DFT results

ZrNb2Pb (space group P42/mmc) / r2SCAN meta-GGA / mean atomic volume: 20.3 Å³ per atom
rhombohedral Sr$_{4}$La$_{4}$Al$_{6}$WSiO$_{24}$ (space group R3) / r2SCAN meta-GGA / mean atomic volume: 11.0 Å³ per atom
MgNb6O16 (space group Cm) / DFT (PBEsol) / mean atomic volume: 11.7 Å³ per atom
hexagonal PbBi (space group P6$_{3}$/mmc) / r2SCAN meta-GGA / mean atomic volume: 34.2 Å³ per atom
orthorhombic YCuO$_{2}$ (space group Pnnm) / r2SCAN+U / mean atomic volume: 13.3 Å³ per atom
monoclinic TiSn$_{3}$Ge$_{4}$O$_{16}$ (space group P2) / r2SCAN meta-GGA / mean atomic volume: 10.2 Å³ per atom
Be12Sn2O15 (space group P3m1) / r2SCAN meta-GGA / mean atomic volume: 8.1 Å³ per atom
orthorhombic InGa$_{2}$SnO$_{6}$ (space group Pnnm) / r2SCAN meta-GGA / mean atomic volume: 11.9 Å³ per atom
monoclinic Ba$_{2}$Sb$_{3}$As (space group Pm) / r2SCAN+rVV10 / mean atomic volume: 33.8 Å³ per atom
trigonal Ge$_{3}$SiO$_{8}$ (space group P3$_{2}$) / r2SCAN meta-GGA / mean atomic volume: 13.3 Å³ per atom
orthorhombic Rb$_{2}$Te$_{2}$ (space group Pbam) / r2SCAN+rVV10 / mean atomic volume: 38.9 Å³ per atom
YMg3Rh (space group P21/m) / r2SCAN meta-GGA / mean atomic volume: 21.8 Å³ per atom
tetragonal PrRe$_{2}$Al$_{2}$C (space group P4/mmm) / r2SCAN meta-GGA / mean atomic volume: 16.5 Å³ per atom
cubic WSBr (space group F-43m) / r2SCAN+rVV10 / mean atomic volume: 20.5 Å³ per atom
TaBeB (space group I-4m2) / r2SCAN meta-GGA / mean atomic volume: 9.9 Å³ per atom
monoclinic CsRb$_{3}$Ir$_{4}$Ta$_{4}$O$_{24}$ (space group C2) / r2SCAN meta-GGA / mean atomic volume: 15.3 Å³ per atom